At the DFT (PBEsol) level, the band of the N-H stretch of hydrogen-bonded NH2 bonded to Si (one mode per cell) at the reacting site after the step N-H* + Hf(NMe2)4 → N-Hf(NMe2)3* + HNMe2 on β-Si3N4(0001) with surface densities of 6.0 nm⁻² for NH2 and 6.0 nm⁻² for NH (cell area 1.5 nm²) (remark: such values missed their lab check in r2SCAN+rVV10; the product may have lower forms) shows a harmonic wavenumber of 3230 cm-1.
At the PBEsol at r2SCAN's lattice level, a vacancy of O next to interstitial H in HfZrO4 (Pc) (polar orthorhombic phase, Hf and Zr in alternate (001) planes, charge -1, at a 4-fold site of O, C1 symmetry, local vibrational mode: the 2nd highest of 2) shows a harmonic wavenumber of 1139 cm-1.
According to rev-vdW-DF2, the band of the skeletal bend at N bonded to two C and Hf (mixed with the rock of CH3 bonded to C; antisymmetric Hf-N stretch of N bonded to two C and Hf; one mode per cell) at the reacting site after the step N-H* + Hf(NEtMe)4 → N-Hf(NEtMe)3* + HNEtMe on AlN(10-10) with 1 ML NH2 atop surface Al and 1 ML H atop surface N (one per site) (cell area 0.9 nm²) (remark: the product may have lower forms) has a harmonic wavenumber of 539 cm-1.
At the rev-vdW-DF2 level, the band of the O-H stretch of OH bonded to Si (3 modes per cell) at the reacting site after the step Hf-O-H* + ZrCl4 → Hf-O-ZrCl3* + HCl (earlier: HfCl4 binds at O-H and loses Cl as HCl, then H2O replaces the grafted group's Cl with OH, releasing HCl (three times)) on α-cristobalite SiO2(101) with 4.9 single silanols per nm² (1.6 nm² cell) (remark: such values missed their lab check in r2SCAN+rVV10; the product may have lower forms) shows a harmonic wavenumber (intensity-weighted mean) of 3632 cm-1.
At the DFT (PBEsol) level, the band of the symmetric As-H stretch of AsH2 bonded to Si (one mode per cell) at the reacting site after the step AsH3(g) → AsH2* + H* (at the two atoms of one dimer (bare Si and bare Si)) on clean Si0.5Ge0.5(001)-2×1 (2.5 nm² cell) (remark: the product may have lower forms) shows a harmonic wavenumber of 2047 cm-1.
According to rev-vdW-DF2, the band of the Ge-H stretch of GeH bonded to Ge and two Si (one mode per cell) at the reacting site after the step SiH3CH3(g) → SiH2CH3* + H* (at the two atoms of one dimer (bare Ge and bare Ge)) on Si(001)-(2×1) slab with the remaining surface sites passivated by hydrogen (cell area 2.4 nm²) (remark: the product may have lower forms) has a harmonic wavenumber of 1973 cm-1.
At the RPBE at r2SCAN's lattice level, Li on Ga's site next to interstitial H in beta-Ga2O3 (C2/m) (charge -1, at a 4-fold site of Ga, Cs symmetry, local vibrational mode: the highest of 2, mainly a stretch of O-H) shows a harmonic wavenumber of 3586 cm-1.
At the RPBE at r2SCAN's lattice level, N on O's site next to Zn on Ga's site in InGaZnO4 (P2/m) (Ga and Zn ordered in rows, charge +3, C1 symmetry, local vibrational mode: the 3rd highest of 3, mostly of atoms other than the defect's N) (remark: its lab check passed, but had no case like this; may lie within the host's longitudinal optical band) shows a harmonic wavenumber of 713 cm-1.
At the DFT (PBEsol) level, the band of the Si-H stretch of SiH bonded to three C (4 modes per cell) at the reacting site before the step Si-H* + SiMe3(NMe2) → Si-SiMe3* + HNMe2 on (0001) face of 4H-SiC with each surface silicon capped by a single hydrogen atom (cell area 1.0 nm²) shows a harmonic wavenumber (intensity-weighted mean) of 2117 cm-1.
According to RPBE at r2SCAN's lattice, N on O's site next to N on O's site in Si2N2O (Cmc21) (charge +2, C1 but nearly Cs symmetry, local vibrational mode: the highest of 2, mainly a stretch of N-N) (remark: its lab check passed, but had no case like this) has a harmonic wavenumber of 1325 cm-1.
According to r2SCAN meta-GGA, the C-Cl pair (C_S–Cl_S) in molybdenite (molybdenum disulphide) (P63/mmc) (2H polytype, at the measured lattice, charge -1, C3v symmetry, local vibrational mode: the 2nd highest of 2) has a harmonic wavenumber of 607 cm-1 and a harmonic wavenumber (¹³C in place of ¹²C at the defect's C) of 586 cm-1.
At the DFT (PBEsol) level, the band of the N-H stretch of NH bonded to three Ga (one mode per cell) at the reacting site before the step H* + H* → H2(g) (at two bonded surface atoms (Ga-H and N-H)) on otherwise clean GaN(10-10) (1.3 nm² cell) shows a harmonic wavenumber of 3363 cm-1.